Calculations on the Ti-Au-Zn compound Ti₂AuZn in Pmmm, orthorhombic with r2SCAN yield an electrons per atom (filled shells, Ti 3d) of 3.0, a band centre from the Fermi level (filled shells, Ti 3d) of -1.55 eV, an electrons per atom (filled shells, Au 5d) of 9.6, a band centre from the Fermi level (filled shells, Au 5d) of -5.31 eV, an electrons per atom (filled shells, Zn 3d) of 9.9 and a band centre from the Fermi level (filled shells, Zn 3d) of -7.26 eV. Calculations on indium vanadate in I4₁/amd, tetragonal with r2SCAN yield an electrons per atom (filled shells, In 5s) of 0.5, a band centre from the valence band top (filled shells, In 5s) of -5.31 eV, an electrons per atom (filled shells, In 5p) of 0.6, a band centre from the valence band top (filled shells, In 5p) of -3.60 eV, an electrons per atom (filled shells, V 3d) of 2.9 and a band centre from the valence band top (filled shells, V 3d) of -3.14 eV. With r2SCAN+rVV10, we obtain for SrPtCl₆ (strontium platinum chloride) in C2/c, monoclinic an electrons per atom (filled shells, Pt 5d) of 8.0, a band centre from the valence band top (filled shells, Pt 5d) of -3.55 eV, an electrons per atom (filled shells, Cl 3p) of 5.4 and a band centre from the valence band top (filled shells, Cl 3p) of -2.08 eV. With r2SCAN, we obtain for MnFeRuSi (manganese iron ruthenium silicide) in F4̄3m, cubic an electrons per atom (filled shells, Mn 3d) of 5.7, a band centre from the Fermi level (filled shells, Mn 3d) of -2.70 eV, an electrons per atom (filled shells, Fe 3d) of 7.0, a band centre from the Fermi level (filled shells, Fe 3d) of -1.87 eV, an electrons per atom (filled shells, Ru 4d) of 7.6 and a band centre from the Fermi level (filled shells, Ru 4d) of -3.18 eV.